Simulation summary

Formula	Symmetry	Functional	Stiffness matrix element C33 [GPa]	Stiffness matrix element C44 [GPa]	Stiffness matrix element C66 [GPa]
perovskite YTiO3	Pnma	revPBE+D3	288	68.5	98.4